O-terminated TiN(111) (1 ML of O on the sites of the next N layer, with H on one third of the O atoms), surface Ti atom (bonded to 3 O, and to O and C of the adsorbate; 0.7 Å above the adsorbate-free surface's top heavy atom) beside intact adsorbed hexafluoroacetylacetone (enol), adsorbate coverage of 1.08 per nm² / PBEsol ΔSCF on r²SCAN+rVV10 geometries (remark: its lab check passed, but had no case like this; an idealized termination; its calibration, in a metal, may not carry over; a bond of the surface opens) / titanium 2p3/2 electron binding energy below the Fermi level after calibration against a single experimental peak: 455.42 eV